Computed values

ZrBrCl, 2D sheet by DFT-HSE06 (remark: doubtful) => CBM depth below vacuum 2.8 eV
MgCdSSe(010) (Cm, monoclinic), 10.4 Å film by DFT-HSE06 => CBM depth below vacuum 3.5 eV
BaMgBiF (P4/nmm), (100) surface, 11.6 Å film by HISS+SOC => CBM depth below vacuum 2.4 eV
Sr2HfTe4(010) (Pbam, orthorhombic), 6.6 Å film by TASK => CBM depth below vacuum 3.0 eV